Calculated properties

rhombohedral AgGaS2 (R-3m); HISS+SOC; computed minimum direct energy gap: 1.237 eV; vs experiment: AgGaS2 (I-42d): band gap = 2.62 eV (298 K)
monoclinic C21H12OSe2 (P2/c); r²SCAN+D3(BJ) (remark: doubtful: two programs disagree under rVV10); unit-cell parameter c: 7.450 angstrom
cubic Li2RhGa (F-43m), -1.2% biaxial strain in the (001) plane; N12; electronic DOS in a window of about ±0.2 eV centered on the Fermi energy: 0.333 states/eV per atom; avg. Fermi velocity v_F: 7.673 10⁵ m/s; ΔE vs. the undeformed cell: 1.327 meV/atom; mean in-plane stress σ_∥ (positive = tensile): -1.133 GPa
rhombohedral In7NAs3Sb3 (R3m); MACE-MPA-0 (machine-learned potential); single-crystal elastic constant C44: 12.51 GPa; Poisson's ratio (Hill): 0.375; estimated Vickers hardness (empirical correlation): 1.932 GPa; longitudinal acoustic velocity (polycrystalline average): 3.407 km s⁻¹; polycrystalline shear wave velocity: 1.523 km s⁻¹; θ_D from the mean sound velocity: 164.1 K
TiMoS2Te2 (P-6m2), on the lattice of ZrMoS2Te2; PBEsol+DMFT; largest paramagnetic-state d-shell local moment at long times: 0.199 μB; largest instantaneous d-electron local moment: 1.792 μB; quasiparticle mass enhancement: 1.171
Na2ZnSnSe4 (I-42m); LMBJ (remark: doubtful); conduction-band effective mass: 0.64 m_e
monoclinic Ba2La2O5 (P2_1/c); GGA-PBEsol; optical absorption threshold at 10 per micron: 4.343 eV; reflectance (589 nm): 15.43 %; real refractive index (589 nm): 2.294; imaginary part of the refractive index at 589 nm: 0.000; real refractive index (193 nm): 2.241; imaginary part of the refractive index at 193 nm: 1.282
monoclinic Cs2Tl3I2Br3 (C2/m); LAK; hole effective mass (harmonic mean over directions): 0.960 m_e